compound	space group	system	method	density of states within about 0.4 eV of the Fermi energy [states/eV per atom]
ZrSnS3Se	P1	In at the Sn position (5-fold site), 1 in 4	r2SCAN+rVV10	0.308
Au4AgCu2Sn5	P3m1	neutral Au vacancy (site 2 of 4), 36-atom cell	r2SCAN	0.376
La2BiTe	R-3m	Br at the Te position, 1 in 7	PBEsol	0.519
dimagnesium silicide (Mg2Si)	P-62m	-	HSE06	0.172